First-principles data

| Crystal | Symmetry | Case | Functional | Result | expt. |
|---|---|---|---|---|---|
| rhombohedral SnGe12Si | R3m, rhombohedral | P = 8 GPa | r2SCAN | lattice parameter along the a axis 3.921 Å; unit-cell edge length c 67.39 Å; crystallographic density D_x 5.654 g cm⁻³; mean NN distance 2.384 Å; minimum distance from Ge to its nearest neighbors 2.337 Å; longest Ge bond length in the first coordination shell 2.555 Å | - |
| alpha-cesium perrhenate | - | P = 8 GPa | PBEsol | lattice parameter along the a axis 5.397 Å; unit-cell edge length c 13.98 Å; crystallographic density D_x 6.251 g cm⁻³; minimum distance from Cs to its nearest neighbors 2.822 Å; longest Cs bond length in the first coordination shell 2.822 Å; (V − V_0)/V_0 -19.84 % | CsReO4 (orthorhombic H0_4, Pnma) at ambient pressure: density 4.99 g/cm³ |
| tetragonal Be2GeSiAs4 | I-4, tetragonal | - | r2SCAN | lattice parameter along the a axis 5.371 Å; unit-cell edge length c 10.75 Å; crystallographic density D_x 4.480 g cm⁻³; mean NN distance 2.292 Å | - |
| tetragonal Hg5SeTe4 | I-4m2, tetragonal | - | r2SCAN | lattice parameter along the a axis 4.611 Å; unit-cell edge length c 32.31 Å; crystallographic density D_x 7.697 g cm⁻³; mean NN distance 2.804 Å; minimum distance from Se to its nearest neighbors 2.724 Å; longest Se bond length in the first coordination shell 2.724 Å | - |
| rhombohedral Hg2Zn5S5Se2 | R3m, rhombohedral | biaxially strained by -0.8% in the (0001) plane | HSE06 | lattice parameter along the a axis 3.952 Å; unit-cell edge length c 69.14 Å; crystallographic density D_x 5.575 g cm⁻³; mean NN distance 2.387 Å; minimum distance from S to its nearest neighbors 2.335 Å; longest S bond length in the first coordination shell 2.528 Å | - |
| cubic zinc peroxide | Pa-3, cubic | - | r2SCAN | lattice parameter along the a axis 4.882 Å; crystallographic density D_x 5.558 g cm⁻³; mean NN distance 1.695 Å; minimum distance from Zn to its nearest neighbors 2.101 Å; longest Zn bond length in the first coordination shell 2.101 Å | a = 4.871 Å (cubic, X-ray diffraction), density 5.5 g/cm³ |
| monoclinic Ir3Se2Te4 | C2/m, monoclinic | under uniaxial strain of +0.75% in the [100] direction | r2SCAN | lattice parameter along the a axis 19.72 Å; length of lattice vector b 3.934 Å; unit-cell edge length c 5.265 Å; crystallographic density D_x 10.13 g cm⁻³; mean NN distance 2.580 Å; minimum distance from Te to its nearest neighbors 2.601 Å | - |
| Sr3NiN2O | P4/mmm | +1.5% biaxial strain in the (001) plane | r2SCAN | lattice parameter along the a axis 3.836 Å; unit-cell edge length c 8.752 Å; crystallographic density D_x 4.713 g cm⁻³; mean NN distance 2.203 Å; minimum distance from N to its nearest neighbors 1.747 Å; longest N bond length in the first coordination shell 1.747 Å | - |